Computed values

crystal, symmetry, case, theory, remark, surface energy γ [J m⁻²], expt.
tetragonal calcium nickel silicide CaNi4Si4(310), "I4/m, #87", nonmagnetic calculation, r²SCAN, -, 1.42, -
hexagonal manganese vanadium telluride Mn3VTe4(21-31), "P63/mmc, #194", -, r2SCAN+rVV10, perhaps lowered by a distortion, 0.74, -
rhombohedral strontium scandium titanium oxide Sr7Sc6TiO18(02-21), "R-3, #148", -, r²SCAN, may be polar, 1.23, -
triclinic TlCd3O(OH)4F3(1-10), "P1, #1", -, r2SCAN+rVV10, -, 0.67, -
monoclinic zinc indium telluride Zn3In4Te9(20-1), "C2, #5", -, r2SCAN+rVV10, may be polar, 0.53, -
chalcopyrite ZnGeAs2(102), -, -, r2SCAN+rVV10, -, 0.88, -
tetragonal barium tantalum oxide Ba3Ta4O12(111), "P4/mmm, #123", -, r²SCAN, -, 1.23, -
cubic zinc gallium sulfide ZnGa2S4(210), "Fd-3m, #227", -, PBEsol, -, 0.47, -
trigonal Sc2MnNi2Ga intermetallic, "P-3m1, #164", (0001)-oriented surface, r²SCAN, -, 1.67, -
rhombohedral strontium germanide SrGe4(0001), "R-3m, #166", -, r²SCAN, -, 0.66, -
hexagonal chromium arsenide CrAs(20-21), "P63/mmc, #194", -, r²SCAN, -, 1.48, -
BaSe3, P-421m, (101) surface, r²SCAN, -, 0.35, -
hexagonal scandium titanium iron silicide ScTiFe3Si(10-11), "P63mc, #186", -, r²SCAN, -, 2.36, -
4H-Ge(10-12), "P63/mmc, #194", -, r²SCAN, may be polar, 1.18, Ge (Fd-3m): surface energy = 1.06 J/m² ({111} implied)
tetragonal Co2Be intermetallic, "I4/mmm, #139", (109)-oriented surface, r²SCAN, -, 2.59, -
tetragonal Be5Te3Se2(118), "I-4m2, #119", -, r²SCAN, -, 0.54, -
orthorhombic MnCo5Al6 intermetallic, "Cmmm, #65", (110)-oriented surface, r²SCAN, -, 2.32, -
cubic calcium chloride CaCl2(110), "Fm-3m, #225", -, r²SCAN, -, 0.28, -
tetragonal Fe13Co2Rh5 intermetallic, "I4/mmm, #139", (110)-oriented surface, r²SCAN, -, 2.67, -
trigonal barium magnesium phosphide BaMg2P2(01-11), "P-3m1, #164", -, r²SCAN, -, 0.52, -
monoclinic ZrTi3CrMn3Fe4(111), "Cm, #8", -, r²SCAN, -, 2.44, -
orthorhombic MgVSiO4(121), "Imma, #74", -, r²SCAN, may be polar, 1.79, -
cubic NbMnFeAl intermetallic, "F-43m, #216", (100)-oriented surface, r²SCAN, -, 2.16, -
hexagonal AlO(NO3), "P61, #169", (12-30)-oriented surface, r²SCAN, -, 0.44, -
rhombohedral nickel beryllium aluminum silicide Ni8Be3AlSi4(10-11), "R3, #146", nonmagnetic calculation, r²SCAN, -, 2.27, -
AcCrGe3, P63/mmc, (10-10) surface, r²SCAN, -, 0.77, -
orthorhombic nickel chromium sulfide Ni2CrS4(011), "Imma, #74", -, r²SCAN, -, 1.02, -
tetragonal manganese molybdenum oxide Mn2MoO5(001), "I41/amd, #141", -, r2SCAN+U, may be polar, 1.06, -
tetragonal Cr4CoAl3 intermetallic, "P4/mmm, #123", (102)-oriented surface, r²SCAN, -, 2.18, -
monoclinic iron rhodium oxide Fe3RhO6(40-1), "Cm, #8", -, r2SCAN+U, may be polar, 1.15, -
hexagonal Zr6Pb3C2O(10-12), "P63/mcm, #193", -, r²SCAN, -, 1.33, -
rhombohedral Sc6SbO12(21-31), "R-3, #148", -, r²SCAN, -, 0.85, -